Computed values

a-SiO2 with 4.1 surface OH sites per nm², band of the rock of CH3 bonded to C (mixed with the rock of CH3 bonded to N; the lower in wavenumber of 2 such; one mode per cell) at the reacting site after the step O-H* + (O)2Hf(NEtMe)2* → (O)3Hf(NEtMe)* + HNEtMe (earlier: Hf(NEtMe)4 binds at O-H and loses NEtMe as HNEtMe, then the grafted group loses NEtMe as HNEtMe to another O-H), in-plane cell area of 1.5 nm²
functional: PBEsol
remark: not checked against measurements; one small patch, and a learned potential made the glass; the product may have lower forms; rough, from few k-points
absolute IR intensity A per cell (E ∥ surface, both directions summed): 12 km/mol